Computed values

Task: estimate the r2SCAN result for antiperovskite Fe3RhN (Pm-3m).
Answer: d ln M/d ln V 0.42 and bulk modulus −V(∂P/∂V) 218 GPa

Q: What does r²SCAN+rVV10 give for Cs2LiAmCl6 (Fm-3m)?
A: The Cl quadrupolar asymmetry parameter ηQ is 0.14, the unsigned quadrupole coupling constant (QCC) of Cl is 7.62 MHz and the highest ν_NQR(Cl) is 3.82 MHz.

Q: What does r2SCAN give for VNi6Zn5 (Cmmm)?
A: The main component Vzz of the EFG tensor at V is -0.62 ×10²¹ V/m², the V quadrupolar asymmetry parameter ηQ is 0.17, the unsigned quadrupole coupling constant (QCC) of V is 0.777 MHz and the highest ν_NQR(V) is 0.166 MHz.

Task: estimate the r2SCAN result for TaNiIr (P6_3/mmc).
Answer: average partial charge on tantalum by Bader partitioning 1.59 e, average partial charge on nickel by Bader partitioning -0.46 e and average partial charge on iridium by Bader partitioning -1.13 e

Q: What does r2SCAN give for Ba3Pd4In7 (C2/m)?
A: The ρλ product along the least favorable axis is 43.5 ×10⁻¹⁶ Ω m².

Task: estimate the r2SCAN result for TiSi2 (Pnma).
Answer: Ti 3d partial density of states at the Fermi level per eV per Ti atom 0.34 and Si 3p partial density of states at the Fermi level per eV per Si atom 0.047

Q: What does r²SCAN+rVV10 give for C8H18N2O9 (P2/c)?
A: The E_form is -0.7 eV per atom.

Task: estimate the r2SCAN result for HfPd6Ga (P4/mmm).
Answer: n(Hf 5d) per atom summed over filled states 2.7, occupied Hf 5d band centre relative to EF -3.13 eV, n(Pd 4d) per atom summed over filled states 9.3, occupied Pd 4d band centre relative to EF -2.88 eV, n(Ga 4s) per atom summed over filled states 1.3 and occupied Ga 4s band centre relative to EF -6.20 eV

Task: estimate the r²SCAN+rVV10 result for La3MgGaSe7 (P63).
Answer: me* (DOS) 3.6 m_0, CB effective density of states at 300 K 1.7e+20 cm^-3, CB1–CB2 separation 0.00 eV, valence-band hole effective mass 0.77 m_0, hole DOS mass mdh 0.94 m_0 and valence band effective density of states Nv at 300 K 2.3e+19 cm^-3

Task: estimate the HSE06 result for NaZn2(SO3)2(OH)·H2O (P-1).
Answer: calculated VBM–CBM gap 6.2 eV

Q: What does r²SCAN+rVV10 give for Sb4Te2S (R-3m)?
A: The average partial charge on antimony by Bader partitioning is 0.41 e, the average partial charge on tellurium by Bader partitioning is -0.37 e and the average partial charge on sulfur by Bader partitioning is -0.90 e.

Task: estimate the r2SCAN result for AcMgPuO6 (P312).
Answer: net spin moment 0.1 μB/atom

Q: What does r2SCAN give for Y2InGa (P4/mmm)?
A: The n(Ga 4s) per atom summed over filled states is 1.2, the occupied Ga 4s band centre relative to EF is -6.48 eV, the n(Ga 4p) per atom summed over filled states is 2.2 and the occupied Ga 4p band centre relative to EF is -2.11 eV.

Q: What does r2SCAN give for NbFe4Al3 (P4/mmm)?
A: The interband contribution to ε2 at 0.5 eV is 41, the interband contribution to ε2 at 0.75 eV is 32, the interband contribution to ε2 at 1 eV is 26, the interband contribution to ε2 at 1.25 eV is 20, the interband contribution to ε2 at 1.5 eV is 19 and the interband contribution to ε2 at 2 eV is 19.

Task: estimate the r2SCAN result for Mg3ZrAu2 (Pmc2_1).
Answer: DOS at the Fermi level (SOC included) 0.50 per eV per atom

Q: What does r2SCAN give for Ni2AuSi4 (R-3m)?
A: The main component Vzz of the EFG tensor at Ni is 1.77 ×10²¹ V/m², the Ni quadrupolar asymmetry parameter ηQ is 0.00, the unsigned quadrupole coupling constant (QCC) of Ni is 6.94 MHz and the highest ν_NQR(Ni) is 3.47 MHz.